Simulation summary

compound; functional; remark; result
non-crystalline 56HfO2–31TiO2–13SiO2 (mol%); r2SCAN; a learned potential made the glass; ε_s 17.6
amorphous Fe78Nb10Co6Si6; r2SCAN; a learned potential made the glass; "material density 7.699 g/cm3; average atomic coordination 12.7; average bond length d_avg 2.628 Å; energy of formation 0.0585 eV per atom"
non-crystalline 71.6HfO2–17.9ZrO2–5.3Al2O3–5.3SiO2 (mol%); r2SCAN+rVV10; a learned potential made the glass; "material density 8.118 g/cm3; elastic modulus 150 GPa; avg. CN of cations 6.22; average bond length d_avg 2.081 Å; energy of formation -3.63 eV per atom"
amorphous Si-Al-Mg-Sr-O-N (cation ratio Si:Al:Mg:Sr = 42:23:23:12, N/(N+O) = 0.44); r2SCAN with HSE06's shift; a learned potential made the glass; "calculated Tauc gap 4.66 eV; RI at 633 nm 1.812"
non-crystalline Si0.55Al0.45O1.06N0.476; r2SCAN; a learned potential made the glass; ε_s 7.62
amorphous Nb83Pb17 oxide; r2SCAN with HSE06's shift; a learned potential made the glass; calculated Tauc gap 4.07 eV
non-crystalline Zr0.67Hf0.17Ba0.16O1.183N0.438; r2SCAN; a learned potential made the glass; ε_s 22.8
non-crystalline Ge35Se65; r2SCAN+D3; a learned potential made the glass; ΔE_f -0.179 eV per atom